1. Cu (Fm-3m), Mn-B pair (Mn on Cu's site and interstitial B), 108-site supercell, 2.06 Å apart, sharing 4 host neighbours, B beside 5 Cu: RPBE on rescaled r2SCAN geometries (remark: not checked against measurements; the lone B has another site of nearly the same energy) E_b (positive if bound) 0.119 eV
2. one Sr atom on a free-standing pristine MoS2 monolayer with the trigonal prismatic 1H structure: RPBE on r2SCAN+rVV10 geometries (remark: the same calculation in r2SCAN+rVV10 missed its lab check) −ΔE_ads at the most stable site, relative to the free atom 0.70 eV